LiF (Fm-3m) | r2SCAN | density: 2.71 g/cm³ | cohesive energy: 4.40 eV/atom [experimental value: density 2.64 g/cm³ (cubic, 298 K), cohesive energy 852 kJ/mol, or 4.42 eV per atom (atomization energy of the solid, per formula unit)]
hexagonal Mg₆B₂N (P-6m2, No. 187), spin-orbit: if heavy | anisotropic Eliashberg theory in r²SCAN | superconducting temperature by anisotropic Eliashberg theory in r2SCAN, with any correction for spin-orbit coupling: 51.9 K
rhombohedral Mo₃Ti₃Si₂ (R32, No. 155) | r2SCAN | energy of formation: -0.5 eV per atom
GdMnNi2Cu2 (Imm2), (010) surface | r2SCAN | surface energy: 1.6 J/m²
orthorhombic Li₂GeS₃ (Imm2, No. 44), bands: hse06, direction: fastest, kelvin: 300, field: 100, length: 50, deformation: 0.5 | ensemble Monte Carlo (on r²SCAN's valleys corrected by HSE06, with an input set by hand) (remark: with an input chosen by hand, with couplings borrowed from higher states) | drift velocity of electrons at 100 kV/cm: 1.24 10⁷ cm/s | mean energy of electrons at 100 kV/cm: 0.059 eV | mean velocity of electrons over their first 50 nm at 100 kV/cm: 1.18 10⁷ cm/s | electron mobility along the field by Monte Carlo: 190 cm²/(V s)
tetragonal RhYC (102) (P4₂/mmc, No. 131) | r2SCAN | surface energy: 1.6 J/m²
Ca4ZrTiNb2O12 (P-1) | r2SCAN | volume: 12 Å³ per atom
cubic HgNi (Pm-3m, No. 221) | r2SCAN | shear modulus: 27 GPa | Young's modulus: 75 GPa
monoclinic Ti₈C₃N₂ (C2/m, No. 12) | r2SCAN | bulk modulus: 181 GPa
monoclinic PrK₂SbS₄ (001) (P2₁, No. 4) | r²SCAN+rVV10 | surface energy: 0.4 J/m²
rhombohedral InTi₂N (0001) (R-3m, No. 166) | r2SCAN | surface energy: 1.8 J/m²
Cd2InAsS2 (Pmn21) | HSE06 | calculated band gap: 0.9 eV
monoclinic ordered Hf₀.₅Zr₀.₅S₃ (Pm, No. 6) | HSE06+D3 | net moment: 0.0 μB per atom
GeSi2O6 (P212121) | r2SCAN (remark: without LO-TO splitting) | top optical phonon: 1227 cm⁻¹
cubic BiHf (P2₁3, No. 198) | r²SCAN, intrinsic part, bands filled at 300 K | spin Hall conductivity in r2SCAN with the spin along its own flow: 178 ħ/e S/cm | spin Hall conductivity in r2SCAN: -772 ħ/e S/cm
rhombohedral GaZnYLaGeAsO₂ (R3m, No. 160) | r2SCAN | shear modulus: 45 GPa | Young's modulus: 116 GPa
tetragonal NiNb₄Ge (332) (I422, No. 97), without spin polarization | r2SCAN | work function: 4.2 eV
hexagonal ThLa₃Si₈ (P6/mmm, No. 191) | r2SCAN | energy of formation: -0.7 eV per atom
monoclinic SiTeSe (C2/m, No. 12) | r²SCAN+rVV10 with independent particles and HSE06's gap | spread of the onset of absorption between polarisations: 0.23 eV | electronic permittivity by independent particles: 6.43 | limiting solar efficiency of a film 500 nm thick: 13.1 % | absorption coefficient at 589 nm: 0.53 per μm
hexagonal TaTiN₂ (P6₃/mmc, No. 194) | r²SCAN+rVV10 | density: 10.66 g/cm³ | energy above competing phases: 64 meV/atom | cohesive energy: 7.37 eV/atom | states at Fermi level: 0.47 per eV per atom
Ge2Te3 (P-3m1) | rev-vdW-DF2 | energy of formation: 0.0 eV per atom
monoclinic Sn₂PbGeTe₄ (Cm, No. 8), temperature: 600, bands: hse06 | Boltzmann transport with scattering in proportion to the density of states (r²SCAN's bands fitted to HSE06's, with spin-orbit coupling) | Seebeck coefficient without doping at 600 K, with scattering in proportion to the density of states: -137 μV/K
tetragonal Nb₂ZrC₃ (I4/mmm, No. 139) | r2SCAN | shear modulus: 201 GPa | Young's modulus: 488 GPa
tetragonal SnCd₅Li₆Sb₄ (I-4, No. 82) | r²SCAN+rVV10 | density: 5.41 g/cm³ | energy above competing phases: 13 meV/atom | cohesive energy: 2.37 eV/atom
Hg4ZnAs2Br4 (I-4) | r²SCAN+rVV10 | net moment: 0.0 μB per atom
Li2HfWN4 (Pc) | r2SCAN | density: 7.42 g/cm³ | energy above competing phases: 9 meV/atom | cohesive energy: 5.72 eV/atom
rhombohedral Mo₂Rb₃N₅ (R-3c, No. 167) | HSE06 | calculated least direct gap: 2.00 eV | density: 4.23 g/cm³
MgHf2Ir4Cd (I41/amd) | PBEsol | bulk modulus: 211 GPa
monoclinic Ga₂CuTi₁₀Sb₅ (010) (Cm, No. 8) | r²SCAN+rVV10 | surface energy: 1.4 J/m²
hexagonal BiPtSr (P-6m2, No. 187) | r²SCAN+rVV10 | energy of formation: -0.8 eV per atom
monoclinic CuTeSeBr (P2₁/c, No. 14), temperature: 600, bands: hse06, carriers: holes, doping: 19 | AMSET without the carriers' screening of phonons (r²SCAN's bands fitted to HSE06's, with spin-orbit coupling) | mobility of holes at 600 K by AMSET: 2 cm²/(V s) | mobility of holes at 600 K by AMSET along the second-best axis: 1 cm²/(V s) | share of polar phonons in the pure crystal's scattering of holes at 600 K: 92 % | rate at which polar phonons scatter holes in the pure crystal at 600 K: 290.2 per ps | mobility with 10¹⁹ holes per cm³ at 600 K by AMSET: 2 cm²/(V s) | conductivity with 10¹⁹ holes per cm³ at 600 K by AMSET: 3 S/cm
tetragonal Ti₄Li₃O₈ (P-4m2, No. 115) | r2SCAN | density: 4.10 g/cm³ | energy above competing phases: 18 meV/atom | cohesive energy: 6.04 eV/atom | states at Fermi level: 0.20 per eV per atom